Simulation summary

* Cs2NaSbCl6 double perovskite (Fm-3m): PBE average electron effective mass 0.58 m_e